First-principles data

[rev-vdW-DF2//r2SCAN+rVV10] Si(111), with one Cl on each top Si atom, etch step F(g) → F (on its neighbour Si), with the surface's Si-Si parted (the first reaction of F• near the Si-Si back bond of (*Si)2SiCl2; once the site has reacted with 1 Cl2), 1.15 nm² cell (remark: r2SCAN+rVV10 missed its lab check on barriers; a barrierless path may exist; an adsorbed atom starts beneath the surface; another bond may react more easily; includes the strain of a crowded layer; its electronic state is in doubt; semilocal DFT tends to lower or remove radicals' barriers; the etchant has already bound at the start; the saddle may be that of another motion): E_TS − E_IS = 0.50 eV, energy of the TS referenced to the separated reactants = -2.70 eV